{"compound": "low quartz (silica)", "system": "point defect Sc(Si)", "method": "r2SCAN with HSE06 band edges + a polaron self-interaction correction", "remark": "this method missed its lab check on levels", "zero-phonon line energy E_ZPL for capture of an electron by the defect with charge 0 [eV]": 5.25, "Franck–Condon shift for electron capture at charge 0 [eV]": 1.39, "average phonon energy for electron capture in charge state 0 [meV]": 82, "lower bound on the HR factor for electron capture at charge 0": 16.8, "classical electron capture barrier for charge state 0 [eV]": 2.69, "emission FWHM at 300 K for electron capture in charge state 0 [eV]": 0.83}
{"compound": "zinc-blende ZnSe", "space_group": "F-43m", "system": "Ge on Se's site", "method": "DFT-HSE06", "E_ZPL (hole capture, initial charge -1) [eV]": 1.43, "relaxation energy for hole capture in charge state -1 [eV]": 0.42, "⟨ħω⟩ (h⁺ capture, initial q = -1) [meV]": 20, "lower limit of the Huang-Rhys parameter for hole capture at q = -1": 20.9, "crossing-point barrier for nonradiative multiphonon hole capture by the center in charge state -1 [eV]": 0.60, "vertical emission energy for radiative hole capture by the -1 state [eV]": 1.01}
{"compound": "polar orthorhombic zirconia", "system": "point defect Ru(Zr)", "method": "DD-RSH-CAM", "zero-phonon line energy E_ZPL for capture of an electron by the defect with charge 0 [eV]": 3.26, "Franck–Condon shift for electron capture at charge 0 [eV]": 1.09, "average phonon energy for electron capture in charge state 0 [meV]": 73, "lower bound on the HR factor for electron capture at charge 0": 14.9, "classical electron capture barrier for charge state 0 [eV]": 1.09, "peak photon energy emitted if electron capture by the 0 charge state is radiative [eV]": 2.17}
{"compound": "cubic Y2O3", "space_group": "Ia-3", "system": "Pd on Y's site, on the 8a site with 6 O neighbours at a mean 2.28 Å", "method": "DD-RSH-CAM", "remark": "a charge may not be stable", "zero-phonon line energy E_ZPL for capture of an electron by the defect with charge 0 [eV]": 4.14, "Franck–Condon shift for electron capture at charge 0 [eV]": 1.73, "average phonon energy for electron capture in charge state 0 [meV]": 64, "lower bound on the HR factor for electron capture at charge 0": 27.0, "classical electron capture barrier for charge state 0 [eV]": 0.85, "peak photon energy emitted if electron capture by the 0 charge state is radiative [eV]": 2.42}
{"compound": "h-boron nitride", "space_group": "No. 194", "system": "point defect Au(i)", "method": "DFT-HSE06", "remark": "a lower state may be missing; this method missed its lab check on levels", "E_ZPL (hole capture, initial charge 0) [eV]": 3.40, "relaxation energy for hole capture in charge state 0 [eV]": 1.05, "⟨ħω⟩ (h⁺ capture, initial q = 0) [meV]": 86, "crossing-point barrier for nonradiative multiphonon hole capture by the center in charge state 0 [eV]": 1.32, "vertical emission energy for radiative hole capture by the 0 state [eV]": 2.35, "luminescence band width at 300 K for capture of a hole by the defect with charge 0 [eV]": 0.73}
{"compound": "orthorhombic HZO", "space_group": "No. 65", "system": "point defect Au(Zr)", "method": "DD-RSH-CAM", "E_ZPL (hole capture, initial charge -2) [eV]": 3.25, "relaxation energy for hole capture in charge state -2 [eV]": 1.44, "⟨ħω⟩ (h⁺ capture, initial q = -2) [meV]": 67, "lower limit of the Huang-Rhys parameter for hole capture at q = -2": 21.7, "crossing-point barrier for nonradiative multiphonon hole capture by the center in charge state -2 [eV]": 0.57, "vertical emission energy for radiative hole capture by the -2 state [eV]": 1.81}
{"compound": "cubic calcium fluoride", "space_group": "No. 225", "system": "point defect S(F)", "method": "DFT-HSE06", "remark": "not checked against measurements", "E_ZPL (hole capture, initial charge -1) [eV]": 4.78, "relaxation energy for hole capture in charge state -1 [eV]": 1.46, "⟨ħω⟩ (h⁺ capture, initial q = -1) [meV]": 47, "lower limit of the Huang-Rhys parameter for hole capture at q = -1": 31.3, "crossing-point barrier for nonradiative multiphonon hole capture by the center in charge state -1 [eV]": 1.89, "vertical emission energy for radiative hole capture by the -1 state [eV]": 3.32}
{"compound": "zinc-blende GeSi", "space_group": "No. 216", "system": "point defect La(Ge)", "method": "r2SCAN with HSE06 band edges", "remark": "not converged with the cell's size; a charge may not be stable; this method missed its lab check on levels", "zero-phonon line energy E_ZPL for capture of an electron by the defect with charge 0 [eV]": 0.62, "Franck–Condon shift for electron capture at charge 0 [eV]": 0.15, "average phonon energy for electron capture in charge state 0 [meV]": 23, "classical electron capture barrier for charge state 0 [eV]": 0.38, "emission FWHM at 300 K for electron capture in charge state 0 [eV]": 0.21}
{"compound": "3C-SiC", "space_group": "F-43m", "system": "Au on C's site", "method": "r2SCAN with HSE06 band edges", "remark": "an unsure finite-size correction", "E_ZPL (hole capture, initial charge +2) [eV]": 1.35, "relaxation energy for hole capture in charge state +2 [eV]": 0.30, "⟨ħω⟩ (h⁺ capture, initial q = +2) [meV]": 72, "lower limit of the Huang-Rhys parameter for hole capture at q = +2": 4.2, "crossing-point barrier for nonradiative multiphonon hole capture by the center in charge state +2 [eV]": 0.90, "luminescence band width at 300 K for capture of a hole by the defect with charge +2 [eV]": 0.37}
{"compound": "alpha-silicon nitride", "system": "point defect B(Si), at the 6c position, 4 × N at ⟨d⟩ = 1.73 Å", "method": "DD-RSH-CAM", "remark": "this method missed its lab check on levels", "zero-phonon line energy E_ZPL for capture of an electron by the defect with charge 0 [eV]": 5.64, "Franck–Condon shift for electron capture at charge 0 [eV]": 1.02, "average phonon energy for electron capture in charge state 0 [meV]": 94, "lower bound on the HR factor for electron capture at charge 0": 10.9, "classical electron capture barrier for charge state 0 [eV]": 5.19, "peak photon energy emitted if electron capture by the 0 charge state is radiative [eV]": 4.61}
{"compound": "tetragonal barium titanate", "space_group": "No. 99", "system": "point defect Cu(Ba)", "method": "r2SCAN with HSE06 band edges", "remark": "the perfect host is probably unstable at 0 K; this method missed its lab check on levels", "zero-phonon line energy E_ZPL for capture of an electron by the defect with charge +1 [eV]": 1.91, "Franck–Condon shift for electron capture at charge +1 [eV]": 1.01, "average phonon energy for electron capture in charge state +1 [meV]": 71, "lower bound on the HR factor for electron capture at charge +1": 14.3, "classical electron capture barrier for charge state +1 [eV]": 0.20, "emission FWHM at 300 K for electron capture in charge state +1 [eV]": 0.67}
{"compound": "gallium antimonide", "system": "point defect Mo(i)", "method": "r2SCAN+rVV10 with HSE06 band edges", "remark": "an unsure finite-size correction; a lower state may be missing", "zero-phonon line energy E_ZPL for capture of an electron by the defect with charge +1 [eV]": 0.49, "Franck–Condon shift for electron capture at charge +1 [eV]": 0.11, "average phonon energy for electron capture in charge state +1 [meV]": 18, "lower bound on the HR factor for electron capture at charge +1": 6.0, "classical electron capture barrier for charge state +1 [eV]": 0.35, "emission FWHM at 300 K for electron capture in charge state +1 [eV]": 0.18}
{"compound": "HfO2", "space_group": "Pca21", "system": "Ru on Hf's site", "method": "DFT-HSE06", "zero-phonon line energy E_ZPL for capture of an electron by the defect with charge 0 [eV]": 3.36, "Franck–Condon shift for electron capture at charge 0 [eV]": 1.00, "average phonon energy for electron capture in charge state 0 [meV]": 72, "lower bound on the HR factor for electron capture at charge 0": 13.9, "classical electron capture barrier for charge state 0 [eV]": 1.38, "peak photon energy emitted if electron capture by the 0 charge state is radiative [eV]": 2.36}
{"compound": "B-tantalum pentoxide", "system": "point defect W(i)", "method": "DD-RSH-CAM", "remark": "a lower state may be missing; an unsure finite-size correction; this method missed its lab check on levels", "E_ZPL (hole capture, initial charge +5) [eV]": 3.09, "relaxation energy for hole capture in charge state +5 [eV]": 1.23, "⟨ħω⟩ (h⁺ capture, initial q = +5) [meV]": 82, "lower limit of the Huang-Rhys parameter for hole capture at q = +5": 15.0, "crossing-point barrier for nonradiative multiphonon hole capture by the center in charge state +5 [eV]": 0.70, "vertical emission energy for radiative hole capture by the +5 state [eV]": 1.86}
{"compound": "macedonite (lead titanate)", "system": "point defect Nb(Ti)", "method": "DD-RSH-CAM", "remark": "this method missed its lab check on levels", "E_ZPL (hole capture, initial charge 0) [eV]": 3.08, "relaxation energy for hole capture in charge state 0 [eV]": 1.02, "⟨ħω⟩ (h⁺ capture, initial q = 0) [meV]": 84, "lower limit of the Huang-Rhys parameter for hole capture at q = 0": 12.1, "crossing-point barrier for nonradiative multiphonon hole capture by the center in charge state 0 [eV]": 1.05, "vertical emission energy for radiative hole capture by the 0 state [eV]": 2.07}
{"compound": "hexagonal germanium dioxide", "system": "point defect H(O)", "method": "DFT-HSE06", "remark": "a charge may not be stable; this method missed its lab check on levels", "E_ZPL (hole capture, initial charge 0) [eV]": 4.55, "relaxation energy for hole capture in charge state 0 [eV]": 1.89, "⟨ħω⟩ (h⁺ capture, initial q = 0) [meV]": 51, "crossing-point barrier for nonradiative multiphonon hole capture by the center in charge state 0 [eV]": 0.93, "vertical emission energy for radiative hole capture by the 0 state [eV]": 2.65, "luminescence band width at 300 K for capture of a hole by the defect with charge 0 [eV]": 0.84}